Calculated properties

| formula | space group | system | theory | remark | result | experiment |
|---|---|---|---|---|---|---|
| Mn₂AgSnSe₄ | I4̄2m, #121 | neutral Sn vacancy, periodic cell with 32 atoms | DFT-PBEsol | - | density of states within about 0.4 eV of the Fermi energy 0.163 states/eV per atom; net magnetic moment of the simulation cell (spin only) 0.000 μ_B; highest spin magnetic moment among all atomic sites 3.961 μ_B | - |
| BeO | P42/mnm | Au substituting for Be, 1 in 32 | DFT (LDA) | - | net magnetic moment of the simulation cell (spin only) 0.999 μ_B; highest spin magnetic moment among all atomic sites 0.464 μ_B | - |
| CuAu-type NiPt | - | As substituting for Pt, on 1 of 16 sublattice sites | DFT-r2SCAN | - | density of states within about 0.4 eV of the Fermi energy 0.927 states/eV per atom; spin polarisation in the vicinity of the Fermi level -58.28 %; net magnetic moment of the simulation cell (spin only) 19.52 μ_B; highest spin magnetic moment among all atomic sites 0.987 μ_B | - |
| TiTa₅Al₂C₄ | P3m1, #156 | Mg substituting for Ti, on 1 of 4 sublattice sites | DFT-r2SCAN | - | energy of substitution 2.34 eV | - |
| silica | P2₁/c, #14 | (001) facet, 12.3 Å slab | DFT-HSE06 | - | computed energy gap 7.53 eV | bulk SiO2 (quartz, P3121): band gap = 9.0 eV (approximate) |
| calcium nitride | P3̄m1, #164 | (112̄0) facet, 11.5 Å slab | r²SCAN+rVV10 | - | electron affinity χ 1.98 eV | - |
| WCr | Pm-3m | - | PET-OMat-S (machine-learned potential) | - | heat of formation 0.03 eV per atom | - |
| Pb4Se3Te | I4/mmm | neutral Te interstitial, 32-atom cell, from the pure elements | DFT-HSE06 | doubtful: it includes the strain energy of another functional's geometry | formation energy E_f 2.09 eV | - |
| PtCu₃ | P6₃/mmc, #194 | (0001) facet, 10.6 Å slab | BLYP | doubtful: it includes the strain energy of another functional's geometry | γ_surf 1.04 J m-2 | - |
| CaMg₂PBi | P3m1, #156 | (112̄0) facet, 8.9 Å slab | PET-OMAD-S+D3(BJ) (machine-learned potential) | - | γ_surf 0.95 J m-2 | - |
| NaLiSeO4 | I-4 | (100) surface, 10.5 Å film | DFT-PBEsol | - | electron affinity χ 3.64 eV | - |
| La₃Si₂C₂ | I4/mmm, #139 | (100) facet, 3.8 Å slab | PET-OMat-S (machine-learned potential) | - | γ_surf 0.82 J m-2 | - |
| DyAl3 | - | (111) film, about 7 Å thick | DFT-PBEsol | doubtful | spin polarisation in the vicinity of the Fermi level -66.63 % | - |
| Zr₂PtSi₂ | Immm, #71 | (100) facet, 3.8 Å slab | HSE12 | - | computed energy gap 0.00 eV | - |
| cobalt(III) selenide | R3̄c, #167 | - | DFT-HSE06 | - | density of states within about 0.4 eV of the Fermi energy 0.232 states/eV per atom | - |
| Y2SnC | P63/mmc | (11-20) surface, 5.4 Å film | DFT-r2SCAN | - | mean NN distance 2.502 Å; film thickness measured between the outermost atomic centers 3.479 Å; minimum distance between any two atoms 2.291 Å | - |